Simulation summary

r2SCAN meta-GGA gives CuV2S4 [F-43m] a G-modulus of 42 GPa and an elastic modulus of 111 GPa.
r2SCAN meta-GGA gives Ni₁₆OS₁₅ [P6̄m2] a G-modulus of 47 GPa and an elastic modulus of 123 GPa.
r2SCAN meta-GGA gives Ba₂RuNbO₆ (barium ruthenium niobium oxide) [I4₁/amd] a G-modulus of 99 GPa and an elastic modulus of 251 GPa.
r2SCAN+U gives Ni₂V₂O₇ (nickel vanadium oxide) [Fdd2] a G-modulus of 21 GPa and an elastic modulus of 58 GPa.
r2SCAN meta-GGA gives Al₂ZrO₅ (aluminum zirconium oxide) [C2/c] a G-modulus of 115 GPa and an elastic modulus of 293 GPa.
r2SCAN meta-GGA gives VNi₆Si (vanadium nickel silicide) [P4/mmm] a G-modulus of 112 GPa and an elastic modulus of 290 GPa.
r2SCAN meta-GGA gives Ba₂Mn₃ZnGe₄ (barium manganese zinc germanide) [P4/nmm] a G-modulus of 45 GPa and an elastic modulus of 107 GPa.
r2SCAN meta-GGA predicts that intermetallic Mn₇Sn [Amm2] has a G-modulus of 51 GPa and an elastic modulus of 124 GPa.
r2SCAN+U gives CuCo₂O₃ (copper cobalt oxide) [P3m1] a G-modulus of 55 GPa and an elastic modulus of 148 GPa.
r2SCAN+rVV10 predicts that O1-NiO₂ [P3̄m1] has a G-modulus of 54 GPa and an elastic modulus of 134 GPa.
r2SCAN+rVV10 predicts that In₄SbAs₃ [P4̄3m] has a G-modulus of 26 GPa and an elastic modulus of 68 GPa.
r2SCAN meta-GGA gives intermetallic FeOs [P4/nmm] a G-modulus of 130 GPa and an elastic modulus of 329 GPa.
r2SCAN+U predicts that Ni₂ScRuO₆ (nickel scandium ruthenium oxide) [R3] has a G-modulus of 87 GPa and an elastic modulus of 228 GPa.
r2SCAN+U gives SrGdMnCrO₆ [P2₁] a G-modulus of 106 GPa and an elastic modulus of 267 GPa.
r2SCAN+U predicts that LiMn2O4 [P213] has a G-modulus of 60 GPa and an elastic modulus of 157 GPa. As measured, LiMn2O4 (Fd-3m) has a Young's modulus of 86.67 GPa (polycrystal, commercial cathode particles).
r2SCAN meta-GGA gives FeNi₂Ge₃ (iron nickel germanide) [Pnma] a G-modulus of 63 GPa and an elastic modulus of 163 GPa.